Computed values

Within ωB97M-V/C-PCM//B3LYP-D4, the aqueous etching reaction in which HF acts with H3PO4 to split the Si–N bond of Si(NHSiH3)2(OH)-NHSiH3 (a model cluster for Si3N4) (microsolvated by 3 additional H2O, c(preassociated etchant) = 1 mol/L, associative path) (remark: this method missed its lab check) is found to have a relative Gibbs energy of intermediate 3 (adduct, 25 °C, separated reactants = 0) of -26.5 kJ mol⁻¹, a Gibbs free energy of the fourth intermediate (adduct) relative to the separated reactants at 25 °C of -16.7 kJ mol⁻¹, a ΔG_TS4 relative to the sum of the isolated reactants (Si-O scission, T = 25 °C) of 36.1 kJ mol⁻¹, a free energy of intermediate 5 (adduct) at 25 °C with respect to the separated reactants of 4.7 kJ mol⁻¹, a free energy of the sixth intermediate, an adduct, with respect to the isolated reactants at 25 °C of 0.7 kJ mol⁻¹ and a free energy of TS5 (Si-N bond breaking) at 25 °C with respect to the separated reactants of 11.0 kJ mol⁻¹.
Within r²SCAN+rVV10, a vacuum-separated Hf0.5Zr0.5O2 (-111) slab containing 5 cation layers and constructed from the monoclinic structure (space group P21/c) (44 Å² in-plane cell with alternate Hf and Zr layers, 4 O replaced by 4 × 2 F at each of the two surfaces) (remark: not checked against measurements) is found to have an ECN of cation layer 1 from the higher-vacuum-level face of 6.6, an ECN of cation layer 2 from the higher-vacuum-level face of 6.8, an ECN of cation layer 3 from the higher-vacuum-level face of 6.7, an ECN of cation layer 4 from the higher-vacuum-level face of 6.7 and an ECN of cation layer 5 from the higher-vacuum-level face of 6.6.
A Zn atom (bonded to 3 O; to 4 O without the defect; 1.74 Å from the defect) at an O vacancy (charge 0; the missing O was bonded to 2 In and 1 Zn; nearest metals Zn at 1.7 Å, In at 1.8 Å, In at 2.3 Å, Ga at 3.2 Å and Ga at 3.2 Å) in a-InGaZnO4 cooled at a rate of 270 × 10¹² K/s was studied in LAK on r²SCAN geometries (remark: such values missed their lab check; a learned potential made the glass), where its QCC C_Q for Zn-67 equals 12.6 MHz.
Within transition-state theory on ωB97M-V//r²SCAN+rVV10, the reaction [C6H6N]* + Hf(MeCp)2Me2 → Me* + [C6H6N]Hf(MeCp)2Me (Hf(MeCp)2Me2 = dimethylbis(methylcyclopentadienyl)hafnium) at a full inhibitor layer of aniline (bound by aniline + OH* → C6H6N* + H2O; 4.2 per nm²) on amorphous HfO2 with 6.7 OH/nm² (A = 1.19 nm², P = 10 Pa) (remark: not checked against measurements; one patch of a glass that a learned potential made; with estimated vibrations) is found to have an E_a for desorption of the gaseous product (Arrhenius, 250 °C) of 1.30 eV and a decadic logarithm of the rate constant for release of the gaseous product from the surface in s⁻¹ at 250 °C of 7.4.
Bis(ethylbenzene)molybdenum adsorbed on Si(100)-2×1:H, with a single H on every dimer atom (slab cell with a surface area of 1.18 nm²) was studied in rev-vdW-DF2//r²SCAN+rVV10 (remark: not checked against measurements; a structure isn't fully relaxed; an electron probably moves on adsorption; crowded by its periodic images), where its ΔE_ads for the molecularly adsorbed state (negative = stable) equals -0.72 eV.
Al(N(CH3)3) adsorbed on Co(0001) was studied in rev-vdW-DF2, where its nearest surface Co distance from adsorbate Al equals 2.31 Å, its r(Al–N) within the adsorbate equals 2.03 Å and its r(C–N) within the adsorbate equals 1.49 Å.
Within PBEsol on HSE06 geometries, the vacancy–H complex (Va_N–H_i) in sinoite (disilicon dinitride oxide) (charge -1, spin 1/2, about C1 symmetry, nucleus: Si with 1 H at 1.54 Å, 1 O at 1.66 Å and 2 N at 1.78 to 1.81 Å, with the most spin) (remark: this charge is never the stable one; the isotropic part lacks core polarization) is found to have a ²⁹Si isotropic hf coupling (A_xx + A_yy + A_zz)/3 of -342 MHz and an anisotropic HF interaction constant b for ²⁹Si (defined by A∥ = a + 2b) of -21.9 MHz.
Within HSE06, an Y-on-Ga substitution (Y_Ga) in gallium antimonide (GaSb) is found to have an only stable charge state q of 0.00 e.